Simulation summary

HSE run on NiSn4 (space group I4/mmm), -2.4% biaxial strain in the (001) plane finished: theoretical band gap = 0.0 eV
HSE12+SOC run on titanium vanadium molybdenum nitride (Ti2VMoN4) (space group P-6m2) finished: theoretical band gap = 0.0 eV
r2SCAN+rVV10 run on intermetallic AuMn2Zn (space group I-4m2) (remark: not the ground state) finished: theoretical band gap = 0.0 eV
HSE run on lead tin sulfide (Pb3SnS4) (space group R-3m), +2.4% biaxial strain parallel to (0001), zero out-of-plane strain finished: theoretical band gap = 0.6 eV
r²SCAN run on ordered In0.6Ga0.4As0.2Sb0.8 (space group R3m), -1.5% [0001] uniaxial strain finished: theoretical band gap = 0.0 eV
RS-DDH run on zincblende boron monophosphide, shear strain of +3% between the [001] and [110] directions finished: theoretical band gap = 1.7 eV [experiment: unstrained BP (adamantine, F-43m): band gap = 2.0 eV (300 K)]
revM06 run on sodium thallium indium chloride (Na2TlInCl4) (space group P2/m) finished: theoretical band gap = 4.7 eV
HSE12 run on AlBN2 (space group Cm) finished: theoretical band gap = 4.6 eV
r²SCAN run on intermetallic LaScZn4 (space group P6/mmm) finished: theoretical band gap = 0.0 eV
HSE run on Cu3Au-type PtCu3, (001) plane strained biaxially by -1.2% finished: theoretical band gap = 0.0 eV [experiment: unstrained PtCu3 (ordered L1_2, Pm-3m): band gap = 0 eV (metallic, no gap)]
r²SCAN run on Mg2La2Cu2Si3Ge (space group C2), on the lattice of Mg2La2Ag2Si3Ge finished: theoretical band gap = 0.0 eV
B3PW91 run on barium metasilicate (space group Pm-3m), at the lattice parameters of SrSiO3 finished: theoretical band gap = 4.8 eV